First-principles data

Q: What does rev-vdW-DF2 give for the reaction TiCl4(g) + 7/4 N2H4(g) → TiN(s) + 3/4 N2(g) + 4 HCl(g) + NH3(g) (remark: this method missed its lab check, putting depositions too far uphill)?
A: The ΔE_elec of reaction is -0.23 eV, the free energy of reaction, ΔG_r, at 200 °C and a partial pressure of 1 bar for each gas is -2.55 eV, the free energy of reaction, ΔG_r, at 300 °C and a partial pressure of 1 bar for each gas is -2.93 eV and the free energy of reaction, ΔG_r, at 400 °C and a partial pressure of 1 bar for each gas is -3.31 eV.

Q: What does r2SCAN+rVV10//rev-vdW-DF2 give for the reaction Ni(Me-amd)2(g) → Ni(s) + 1/2 C2H4(g) + 4 HCN(g) + 3 CH4(g) (Me-amd: N,N'-dimethylacetamidinate) (remark: this method missed its lab check, putting depositions too far uphill)?
A: The ΔE_elec of reaction is 3.96 eV, the free energy of reaction, ΔG_r, at 200 °C and a partial pressure of 1 bar for each gas is -1.21 eV, the free energy of reaction, ΔG_r, at 300 °C and a partial pressure of 1 bar for each gas is -2.16 eV and the free energy of reaction, ΔG_r, at 400 °C and a partial pressure of 1 bar for each gas is -3.10 eV.

Q: What does optB88-vdW//rev-vdW-DF2 give for the reaction Ir(cod)Cp(g) + 1/2 CH3OH(g) → Ir(s) + cod(g) + CpH(g) + 1/2 HCHO(g) (cod: 1,5-cyclooctadiene) (remark: this method missed its lab check, putting depositions too far uphill)?
A: The ΔE_elec of reaction is 0.33 eV, the free energy of reaction, ΔG_r, at 200 °C and a partial pressure of 1 bar for each gas is -0.68 eV, the free energy of reaction, ΔG_r, at 300 °C and a partial pressure of 1 bar for each gas is -0.87 eV and the free energy of reaction, ΔG_r, at 400 °C and a partial pressure of 1 bar for each gas is -1.06 eV.

Task: estimate the optB88-vdW//rev-vdW-DF2 result for the reaction 13/6 [AlCl3]2(g) + ZrI4(g) + 13/2 H2(g) → ZrAl3(s) + 4/3 AlI3(g) + 13 HCl(g) (remark: this method missed its lab check, putting depositions too far uphill).
Answer: ΔE_elec of reaction 16.46 eV, free energy of reaction, ΔG_r, at 200 °C and a partial pressure of 1 bar for each gas 13.08 eV, free energy of reaction, ΔG_r, at 300 °C and a partial pressure of 1 bar for each gas 12.39 eV and free energy of reaction, ΔG_r, at 400 °C and a partial pressure of 1 bar for each gas 11.72 eV

Q: What does rev-vdW-DF2 give for the reaction HfCpCl3(g) + 2 SiH3Cl(g) → HfSi(s) + 1/2 CpH(g) + SiCl2(g) + 5/4 C2H4(g) + 3 HCl(g) (remark: this method missed its lab check, putting depositions too far uphill)?
A: The ΔE_elec of reaction is 5.00 eV, the free energy of reaction, ΔG_r, at 200 °C and a partial pressure of 1 bar for each gas is 3.25 eV, the free energy of reaction, ΔG_r, at 300 °C and a partial pressure of 1 bar for each gas is 2.87 eV and the free energy of reaction, ΔG_r, at 400 °C and a partial pressure of 1 bar for each gas is 2.50 eV.

Q: What does rev-vdW-DF2 give for the reaction WOCl4(g) + 3 SiH(CH3)3(g) → W(s) + 5/2 SiCl(CH3)3(g) + 1/2 SiCl3CH3(g) + CO(g) + 3 H2(g) (remark: this method missed its lab check, putting depositions too far uphill)?
A: The ΔE_elec of reaction is -0.02 eV, the free energy of reaction, ΔG_r, at 200 °C and a partial pressure of 1 bar for each gas is -2.07 eV, the free energy of reaction, ΔG_r, at 300 °C and a partial pressure of 1 bar for each gas is -2.42 eV and the free energy of reaction, ΔG_r, at 400 °C and a partial pressure of 1 bar for each gas is -2.78 eV.

Task: estimate the r2SCAN+rVV10//rev-vdW-DF2 result for the reaction ZrCl4(g) + Si2Cl6(g) + 5 H2(g) → ZrSi2(s) + 10 HCl(g) (remark: this method missed its lab check, putting depositions too far uphill).
Answer: ΔE_elec of reaction 8.32 eV, free energy of reaction, ΔG_r, at 200 °C and a partial pressure of 1 bar for each gas 6.23 eV, free energy of reaction, ΔG_r, at 300 °C and a partial pressure of 1 bar for each gas 5.80 eV and free energy of reaction, ΔG_r, at 400 °C and a partial pressure of 1 bar for each gas 5.37 eV

Task: estimate the optB88-vdW//rev-vdW-DF2 result for the reaction Ni(EtCp)2(g) + 3 Al(N(CH3)2)3(g) → NiAl3(s) + 23/2 C2H2(g) + 9 HCN(g) + 20 H2(g) (remark: this method missed its lab check, putting depositions too far uphill).
Answer: ΔE_elec of reaction 48.15 eV, free energy of reaction, ΔG_r, at 200 °C and a partial pressure of 1 bar for each gas 17.33 eV, free energy of reaction, ΔG_r, at 300 °C and a partial pressure of 1 bar for each gas 12.12 eV and free energy of reaction, ΔG_r, at 400 °C and a partial pressure of 1 bar for each gas 6.87 eV

Task: estimate the r2SCAN+rVV10//rev-vdW-DF2 result for the reaction Al(CH3)3(g) + 1/4 [CuCl]4(g) → Cu(s) + Al(CH3)2Cl(g) + CH3(g) (remark: this method missed its lab check, putting depositions too far uphill).
Answer: ΔE_elec of reaction 0.16 eV, free energy of reaction, ΔG_r, at 200 °C and a partial pressure of 1 bar for each gas -0.37 eV, free energy of reaction, ΔG_r, at 300 °C and a partial pressure of 1 bar for each gas -0.46 eV and free energy of reaction, ΔG_r, at 400 °C and a partial pressure of 1 bar for each gas -0.56 eV

Q: What does r2SCAN+rVV10//rev-vdW-DF2 give for the reaction 5 Ti(CH3)Cl3(g) + 54 SiH2I2(g) → Ti5Si3(s) + 36 SiHI3(g) + 15 SiH3Cl(g) + 11 H2(g) + 5 CH4(g) (remark: this method missed its lab check, putting depositions too far uphill)?
A: The ΔE_elec of reaction is -3.11 eV, the free energy of reaction, ΔG_r, at 200 °C and a partial pressure of 1 bar for each gas is -4.60 eV, the free energy of reaction, ΔG_r, at 300 °C and a partial pressure of 1 bar for each gas is -4.94 eV and the free energy of reaction, ΔG_r, at 400 °C and a partial pressure of 1 bar for each gas is -5.35 eV.

Task: estimate the RPBE//rev-vdW-DF2 result for the reaction CoCp2(g) + 5/7 (CH3)3CNH2(g) → Co(s) + 15/7 CpH(g) + 5/7 CH3C(CH2)NH2(g) (remark: this method missed its lab check, putting depositions too far uphill).
Answer: ΔE_elec of reaction 0.60 eV, free energy of reaction, ΔG_r, at 200 °C and a partial pressure of 1 bar for each gas -0.38 eV, free energy of reaction, ΔG_r, at 300 °C and a partial pressure of 1 bar for each gas -0.57 eV and free energy of reaction, ΔG_r, at 400 °C and a partial pressure of 1 bar for each gas -0.75 eV

Q: What does r2SCAN+rVV10//rev-vdW-DF2 give for the reaction 2 Mo(N(CH3)2)4(g) + (CH3)2NNH2(g) → Mo2N(s) + 11/2 HN(CH3)2(g) + 7/2 CH3NCH2(g) (remark: this method missed its lab check, putting depositions too far uphill)?
A: The ΔE_elec of reaction is -0.51 eV, the free energy of reaction, ΔG_r, at 200 °C and a partial pressure of 1 bar for each gas is -5.34 eV, the free energy of reaction, ΔG_r, at 300 °C and a partial pressure of 1 bar for each gas is -6.27 eV and the free energy of reaction, ΔG_r, at 400 °C and a partial pressure of 1 bar for each gas is -7.20 eV.

Task: estimate the r2SCAN+rVV10//rev-vdW-DF2 result for the reaction MoO2Cl2(g) + 5/3 BH3(g) → Mo(s) + 2/3 BCl3(g) + BH2OH(g) + H2O(g) (remark: this method missed its lab check, putting depositions too far uphill).
Answer: ΔE_elec of reaction -2.70 eV, free energy of reaction, ΔG_r, at 200 °C and a partial pressure of 1 bar for each gas -2.38 eV, free energy of reaction, ΔG_r, at 300 °C and a partial pressure of 1 bar for each gas -2.37 eV and free energy of reaction, ΔG_r, at 400 °C and a partial pressure of 1 bar for each gas -2.35 eV

Q: What does RPBE//rev-vdW-DF2 give for the reaction 1/2 [ScBr3]2(g) + 4 SiHCl3(g) → ScSi(s) + 3 SiBrCl3(g) + 1/2 H2(g) + 3 HCl(g) (remark: this method missed its lab check, putting depositions too far uphill)?
A: The ΔE_elec of reaction is 4.00 eV, the free energy of reaction, ΔG_r, at 200 °C and a partial pressure of 1 bar for each gas is 2.90 eV, the free energy of reaction, ΔG_r, at 300 °C and a partial pressure of 1 bar for each gas is 2.68 eV and the free energy of reaction, ΔG_r, at 400 °C and a partial pressure of 1 bar for each gas is 2.47 eV.

Task: estimate the optB88-vdW//rev-vdW-DF2 result for the reaction Co(acac)3(g) + 2 SiH4(g) → CoSi2(s) + 9/2 C2H2(g) + 6 CO(g) + 10 H2(g) (acac: acetylacetonate) (remark: this method missed its lab check, putting depositions too far uphill).
Answer: ΔE_elec of reaction 18.94 eV, free energy of reaction, ΔG_r, at 200 °C and a partial pressure of 1 bar for each gas 4.71 eV, free energy of reaction, ΔG_r, at 300 °C and a partial pressure of 1 bar for each gas 2.22 eV and free energy of reaction, ΔG_r, at 400 °C and a partial pressure of 1 bar for each gas -0.29 eV

Task: estimate the RPBE//rev-vdW-DF2 result for the reaction Ti(C6H6)2(g) + SiH3N(CH3)2(g) → TiSi(s) + 2 C6H6(g) + CH3NCH2(g) + 2 H2(g) (remark: this method missed its lab check, putting depositions too far uphill).
Answer: ΔE_elec of reaction -0.75 eV, free energy of reaction, ΔG_r, at 200 °C and a partial pressure of 1 bar for each gas -2.74 eV, free energy of reaction, ΔG_r, at 300 °C and a partial pressure of 1 bar for each gas -3.10 eV and free energy of reaction, ΔG_r, at 400 °C and a partial pressure of 1 bar for each gas -3.47 eV

Task: estimate the optB88-vdW//rev-vdW-DF2 result for the reaction Rh(C2H4)2Cp(g) + 5/2 N2H4(g) → Rh(s) + 2 C2H4(g) + 5 HCN(g) + 5 H2(g) (remark: this method missed its lab check, putting depositions too far uphill).
Answer: ΔE_elec of reaction 5.05 eV, free energy of reaction, ΔG_r, at 200 °C and a partial pressure of 1 bar for each gas -2.31 eV, free energy of reaction, ΔG_r, at 300 °C and a partial pressure of 1 bar for each gas -3.53 eV and free energy of reaction, ΔG_r, at 400 °C and a partial pressure of 1 bar for each gas -4.75 eV

Task: estimate the rev-vdW-DF2 result for the reaction Ru(CO)4(g) + Al(CH3)3(g) → RuAl(s) + 3/2 C2H6(g) + 4 CO(g) (remark: this method missed its lab check, putting depositions too far uphill).
Answer: ΔE_elec of reaction -0.22 eV, free energy of reaction, ΔG_r, at 200 °C and a partial pressure of 1 bar for each gas -2.16 eV, free energy of reaction, ΔG_r, at 300 °C and a partial pressure of 1 bar for each gas -2.54 eV and free energy of reaction, ΔG_r, at 400 °C and a partial pressure of 1 bar for each gas -2.92 eV